{"formula": "SrPb4", "sg": "I4/mmm", "xc": "PET-MAD-S 1.6 (machine-learned potential)", "formation energy [eV/atom]": -0.22}
{"formula": "Mg2CdHgZnS5", "sg": "Cm", "xc": "AM05+U", "remark": "doubtful", "hole mass (harmonic mean over directions) [m_e]": 0.505}
{"formula": "CsRbBr2F2", "sg": "I4mm", "xc": "SevenNet-0 (machine-learned potential)", "volume [Å³/atom]": 30.7}
{"formula": "In3AsO4", "sg": "P63", "xc": "PBEsol", "remark": "doubtful", "mean electronic relative permittivity": 7.660, "long-wavelength refractive index (mean over directions)": 2.768}